Computed values

| crystal | space group | case | functional | remark | result |
|---|---|---|---|---|---|
| monoclinic IGZO | P2/m | N_O–Li_Zn, Ga and Zn ordered in rows, charge +1, spin 1/2, on the O site with 2 Ga and 2 Zn at a mean 2.03 Å, about C1 symmetry, nucleus: Ga with 3 O at 1.82 to 1.84 Å and 1 N at 1.90 Å, 1.9 Å from the atom with the most spin | DD-PBE0 on HSE06 geometries | this charge is never the stable one | ⁶⁹Ga quadrupolar coupling constant C_Q 12.9 MHz; net unpaired spin inside the atomic Voronoi polyhedron 0.001 electrons |
| amorphous phase of In-Ga-Zn-O with 1:3:6 cation stoichiometry | - | O vacancy holding one H (charge 0; as H on metal; the missing O was bonded to 1 Ga and 3 Zn; nearest metals Ga at 1.8 Å, Zn at 2.0 Å, Zn at 2.0 Å, Zn at 2.6 Å and In at 3.3 Å) | LAK on r2SCAN geometries | not checked against measurements; a learned potential made the glass; this form is never the stable one in HSE06 | standard deviation of the full EPR spectrum due to In, Ga and H hyperfine splittings 91.2 mT; overall ESR hyperfine broadening from In, Ga and H nuclei (standard deviation σ, single dominant nucleus excluded) 5.6 mT; normalized participation ratio of the spin density (~150-atom cell) 0.042 |